At the r²SCAN+rVV10 level, ZrO$_2$ (polar orthorhombic Pca2₁) doped with Sc on 6.25% of the cation sublattice and charge-balanced by vacancies on 1.56% of O sites (zero stress, one Zr$_{30}$Sc$_2$O$_{63}$ SQS supercell, coherent switching path through the t-phase) shows an average anion displacement relative to the cations of 0.540 Å and an effective charge per anion over the polarisation reversal path of -1.97 e.